DFT results

Compound, Case, Functional, Remark, Result
low-density amorphous InGaZnO4 (4.75 g/cm³), "O atom (neighbours Ga at 1.84 Å (which has 4 O), In at 2.10 Å (4 O), In at 2.15 Å (6 O); 2.65 Å from the defect) at an O vacancy (charge 0; the missing O was bonded to 1 In, 1 Ga and 2 Zn; nearest metals Zn at 2.1 Å, Ga at 2.2 Å, In at 2.3 Å, Zn at 2.4 Å and Zn at 3.0 Å)", LAK ΔSCF on r2SCAN geometries, not checked against measurements; a learned potential made the glass, core-level O 1s binding-energy shift (relative to its element's mean in the defect-free film) 0.12 eV
O diffusion toward the bulk at the Al-terminated Al3Ti(110) surface, "oxygen coverage 1.4 nm⁻², from the most favorable site on the surface to the most favorable one at most 2.15 Å beneath it", BEEF-vdW on rescaled rev-vdW-DF2 geometries, not checked against measurements, overall barrier (without zero-point energy) 1.88 eV